PBEsol, harmonic run on Ca4Pd7Ge6 (Im-3m), element: Pd finished: one-dimensional root mean square displacement of palladium atoms at 298 K (PBEsol) = 0.085 Å